Calculated properties

| formula | symmetry | case | method | remark | result |
|---|---|---|---|---|---|
| hexagonal Hf5Ge3(10-10)/rhombohedral LaAlO3(10-14) | - | - | r²SCAN+rVV10 | - | shortest interfacial contact distance 2.01 Å; dipole-induced potential shift at the interface 0.748 eV |
| SnGa4ZnBeGeP8 | P-42m | - | r²SCAN | - | bulk modulus K 85 GPa |
| hexagonal Ti(10-11)/tetragonal BaTiO3(100) | - | - | r²SCAN+rVV10 | this method failed a lab check: work of separation | interface separation energy 3.33 J/m^2 |
| CdSe/Al0.5In0.5As (substrate: CdS0.5625Se0.4375(110)) | - | - | HSE06 + spin-orbit coupling | this method failed a lab check: barrier for electrons | electron barrier from the first layer into the second layer 0.417 eV |
| Y3Ir on amorphous HfO2 | - | - | r²SCAN with HSE06 band edges | a learned potential made the glass; doubtful | Schottky barrier Φp 4.58 eV |
| Y3Ni2IrAl3 | P-62m | (21-30) surface, no spin | r²SCAN | - | E_surf 1.5 J/m^2 |
| orthorhombic MgTe2O5(010) covered by orthorhombic CaSO4(100) | - | - | r²SCAN+rVV10 with HSE06 band edges | - | hole barrier from the film into the substrate -2.34 eV; electron barrier from the substrate into the film 2.60 eV |
| Y2O4 | P21/c | - | r²SCAN | - | calculated E_gap 3.4 eV |